the gas-phase ion-pair formation e⁻ + GeMe4 → GeMe3⁺ + CH3⁻ + e⁻ / CCSD(T)//ωB97X-D3(BJ) (remark: not checked against measurements) / thermochemical threshold at 0 K: 9.75 eV